First-principles data

Compound & Case & Method & Remark & d_min(In_ads-N_surf) [Å] & Largest change in In-C bond length on adsorption [Å] \\
\hline
InMe3 adsorbed on TiN(111), with a full layer of NH in the places of the next N & coverage 1.08 per nm², intact & r²SCAN+rVV10 & an idealized termination & 2.55 & 0.030 \\